First-principles data

With HSE06 on r2SCAN geometries, we obtain for a Ga atom (bonded to 5 O; 3.85 Å from the defect) at an O vacancy (charge 0; the missing O was bonded to 3 In; nearest metals In at 1.7 Å, In at 2.1 Å, In at 2.4 Å, Ga at 2.9 Å and Ga at 3.5 Å) in a-InGaZnO₄ cooled at a rate of 3 × 10¹² K/s (remark: such values missed their lab check; a learned potential made the glass) a NQCC C_Q for Ga-71 of 6.8 MHz.